{"compound": "KSbS2", "space_group": "C2/c", "method": "r2SCAN meta-GGA", "density [g/cm3]": 3.13, "decomposition energy (negative if stable) [meV/atom]": -30, "cohesive energy [eV atom⁻¹]": 3.20, "experiment": "density = 3.26 g/cm³ (monoclinic, X-ray density)"}
{"compound": "monoclinic SrLaZnRuO6", "space_group": "Pc, No. 7", "method": "r2SCAN+rVV10", "bulk modulus K [GPa]": 162}
{"compound": "tetragonal Fe3Pd4Cu", "space_group": "P4/mmm, No. 123", "method": "r2SCAN meta-GGA", "E_form [eV atom⁻¹]": -0.13}
{"compound": "monoclinic Rb6AlSb3", "space_group": "P2_1/m, No. 11", "method": "r2SCAN meta-GGA", "total magnetic moment per atom [μ_B/atom]": 0.00}
{"compound": "Pd2Au3", "space_group": "Cmcm", "method": "r2SCAN meta-GGA", "V/N [A^3/atom]": 16.5}
{"compound": "O3-NaTiO2", "space_group": "R-3m, No. 166", "method": "r2SCAN meta-GGA", "V/N [A^3/atom]": 10.6}
{"compound": "tetragonal CuHg2GaS4", "space_group": "I-42m, No. 121", "method": "r2SCAN meta-GGA", "total magnetic moment per atom [μ_B/atom]": 0.00}
{"compound": "orthorhombic PrPt3In2", "space_group": "Pnma, No. 62", "method": "r2SCAN meta-GGA", "density [g/cm3]": 13.23, "decomposition energy (negative if stable) [meV/atom]": -1, "density of states at the Fermi level [per eV per atom]": 0.35}
{"compound": "BeAl2SiN4", "space_group": "I-42m", "method": "G0W0 from r2SCAN", "offset of the lowest direct bandgap above the fundamental bandgap in one-shot GW before excitonic corrections [eV]": 0.00}
{"compound": "MgTi4Co5", "space_group": "R-3m", "method": "r2SCAN meta-GGA", "max. atomic moment [μ_B]": 1.34, "spontaneous magnetization [T]": 0.27, "abs(P(EF)) [%]": 91, "E(lowest non-FM order) − E(FM) [meV per magnetic atom]": 57}
{"compound": "cubic BaSnO3", "space_group": "Pm-3m", "method": "an optimally tuned hybrid with spin-orbit coupling", "calculated Eg [eV]": 3.10, "experiment": "band gap = 2.99 eV (cubic perovskite, single crystal, 297 K, indirect, optical transmission)"}
{"compound": "Zr2SnC MAX phase", "space_group": "P63/mmc", "system": "(10-10) surface", "method": "r2SCAN meta-GGA", "E_vac − EF [eV]": 3.74}